Computed values

rhombohedral CsBe$_{2}$SbCl$_{8}$ (R-3, No. 148); r2SCAN+rVV10; energy separation between the two highest valence bands: 0.16 eV